First-principles data

Ru4Ni2Al3Ga3 [I4/mmm, tetragonal] / GGA-PBEsol / speed of sound (longitudinal, polycrystalline) 6.191 km s⁻¹ / aggregate shear-wave velocity V_S 3.365 km s⁻¹ / θ_D from the mean sound velocity 477.6 K
FeRuRhGe [F-43m, cubic] / MACE-MPA-0 (machine-learned potential) / speed of sound (longitudinal, polycrystalline) 5.870 km s⁻¹ / aggregate shear-wave velocity V_S 2.823 km s⁻¹ / θ_D from the mean sound velocity 394.4 K